{"formula": "(10-10)-oriented VGaO3 surface", "sg": "P63/mmc, hexagonal", "case": "8.2 Å film", "xc": "SevenNet-0 (machine-learned potential)", "surface energy σ [J/m^2]": 0.99}
{"formula": "GaSb (gallium antimonide)", "case": "Ag-on-Ga substitution, 12.5% Ag", "xc": "DD-RSH-CAM", "remark": "doubtful: the moment doesn't fit the electron count, so bands are partly filled on this k-mesh", "calculated gap between the highest occupied and lowest unoccupied levels [eV]": 0.000, "total spin moment ms of the cell [Bohr magnetons]": 0.750, "largest local spin magnetic moment μ_spin [Bohr magnetons]": 0.123}